Computed values

C54-titanium disilicide by r²SCAN+rVV10 => average DOS within approximately ±0.2 eV of the Fermi level 0.346 states/eV per atom, isotropically averaged Drude plasma energy 5.345 eV, ⟨ρλ⟩ (orientational average) 11.97 10⁻¹⁶ Ω m² [experimental value: plasma energy = 4.2 eV (optical)]
triclinic AgGaCl<sub>3</sub>Br (space group P1) by HSE06+BSE => binding energy of the lowest Q = 0 exciton 1.236 eV, excitation energy of the lowest-lying bright excitonic state 3.492 eV, refractive index at 589 nm including excitonic effects 1.862
tetragonal K<sub>2</sub>NaSbO<sub>4</sub> (space group I-4) by r2SCAN => average electron effective mass 0.48 mₑ
tetragonal Pt<sub>2</sub>Si (diplatinum silicide) (space group I4/mmm) by HISS => lowest ω<sub>opt</sub>(Γ) (< 0 if imaginary) 146.5 cm^-1
triclinic In<sub>2</sub>GaAuO<sub>6</sub> (space group P-1) by HSE06 (remark: without LO-TO splitting) => highest optical phonon frequency at Γ 710 cm^-1
hexagonal CaAg<sub>2</sub>Ga<sub>3</sub> (space group P6/mmm), on the lattice of CaPd2Ga3 by HSE12+SOC => theoretical energy band gap 0.00 eV
rhombohedral Ag<sub>6</sub>TeSe<sub>6</sub> (space group R-3m) by HISS => average DOS within approximately ±0.4 eV of the Fermi level 0.255 states/eV per atom
rhombohedral Nb<sub>2</sub>W<sub>2</sub>C<sub>3</sub> (space group R3m) by HSE06 (remark: doubtful: it includes the strain energy of another functional's geometry) => formation energy -0.31 eV atom⁻¹
Ti2Zr2N (space group P4/mmm) by HSE12 => theoretical energy band gap 0.00 eV
rhombohedral AlIrF<sub>6</sub> (space group R-3) by PBEsol (remark: doubtful: two programs disagree under PBEsol) => linear thermal expansion coefficient parallel to the c axis at room temperature 7.294 ppm/°C
tetragonal BaCaLa<sub>2</sub>Ir (space group P4/mmm) by PET-OMAD-S (machine-learned potential) => volume per atom 36.7 Å³/atom
RbK2NaCl4 (space group P2/m) by PBEsol => static ε<sub>r</sub> 7.6
orthorhombic In<sub>2</sub>Ga<sub>3</sub>AlP<sub>6</sub> (space group Pmm2), on the lattice of In2Ga3AlAs6 by HISS => theoretical energy band gap 1.77 eV
tetragonal SnGeO<sub>2</sub> (space group P4/nmm) by r²SCAN+rVV10 => lattice parameter along the a axis 3.677 angstrom, lattice constant c 9.096 angstrom, mass per unit volume 6.030 g/cm³, average distance from each atom to its closest neighbor 2.136 angstrom, shortest center-to-vertex distance in the Sn coordination polyhedron 2.189 angstrom, largest Sn–ligand distance in the first coordination shell 2.189 angstrom
CaBeSbH (space group P3m1) by AM05 => volume per atom 16.8 Å³/atom
tetragonal InSn (space group I4<sub>1</sub>/amd) by vdW-DF-cx => volume per atom 27.1 Å³/atom
monoclinic In<sub>3</sub>GaAsSb<sub>3</sub> (space group Pm), on the lattice of In3GaPSb3 by LDA => theoretical energy band gap 0.00 eV
rhombohedral SrAlGaB<sub>2</sub>O<sub>7</sub> (space group R3), -1.5% biaxial strain in the (0001) plane by HSE06 => lattice parameter along the a axis 4.845 angstrom, lattice constant c 24.92 angstrom, mass per unit volume 3.126 g/cm³, average distance from each atom to its closest neighbor 1.543 angstrom, shortest center-to-vertex distance in the B coordination polyhedron 1.365 angstrom, largest B–ligand distance in the first coordination shell 1.366 angstrom
triclinic SrPbCl<sub>2</sub>I<sub>2</sub> (space group P-1) by rVV10 => lowest ω<sub>opt</sub>(Γ) (< 0 if imaginary) 26.23 cm^-1
cubic Fr<sub>2</sub>AgAsCl<sub>6</sub> (space group Fm-3m), -1.2% biaxial strain in the (001) plane by PBEsol => energy difference ΔE with respect to the unstrained lattice 1.364 meV/atom, average in-plane normal stress (+ tensile, − compressive) -0.689 GPa
orthorhombic ThTeF<sub>2</sub> (space group Pmmn) by PBEsol => volume per atom 18.9 Å³/atom
TiPdNiAl (space group F-43m) by r2SCAN => lattice parameter along the a axis 6.045 angstrom, mass per unit volume 7.214 g/cm³, average distance from each atom to its closest neighbor 2.618 angstrom
trigonal MgZnO<sub>2</sub> (space group P3m1) by r2SCAN => lattice thermal conductivity (κ<sub>xx</sub> + κ<sub>yy</sub> + κ<sub>zz</sub>)/3 at room temperature 45.08 W/mK, in-plane (⊥ c) lattice thermal conductivity at room temperature 49.83 W/mK, κ<sub>L</sub> along the c axis at room temperature 35.58 W/mK, average κ<sub>L</sub> at room temperature (isotopically pure) 49.32 W/mK
HfNb3S6 (space group R-3) by HSE06 => mass per unit volume 5.101 g/cm³, average distance from each atom to its closest neighbor 2.436 angstrom, lattice parameter along the a axis 9.269 angstrom, lattice constant c 17.05 angstrom, mean first-shell distance ⟨R⟩ for the S site 2.519 angstrom